Calculations on the reaction O-H* + Mo(NtBu)2(NMe2)2 → O-Mo(NtBu)2(NMe2)* + HNMe2 (Mo(NtBu)2(NMe2)2 = bis(tert-butylimido)bis(dimethylamido)molybdenum) at a full inhibitor layer of butylphosphonic acid (bound by BuPO3H2 + OH* → PC4H10O3* + H2O; 3.4 per nm²), less one molecule per cell, on amorphous SiO2 with 4.1 OH/nm² (1.45 nm² supercell, gas pressure 10 Pa) with transition-state theory on r2SCAN+rVV10 (remark: not checked against measurements; a lower path may exist; one patch of a glass that a learned potential made; the slab has a lower form; with estimated vibrations) yield a log10 of the net rate per site in s⁻¹ at 150 °C, ignoring competing reactions of -11.3, a log10 of the net rate per site in s⁻¹ at 250 °C, ignoring competing reactions of -9.1 and a log10 of the net rate per site in s⁻¹ at 350 °C, ignoring competing reactions of -7.9.